DFT results

Task: estimate the PBEsol result for RbMgTeI (space group P3m1).
Answer: calculated band-gap energy 2.4 eV

Q: What does HSE06 give for YNiLiSi2 (space group I-4m2)?
A: The calculated band-gap energy is 0.0 eV.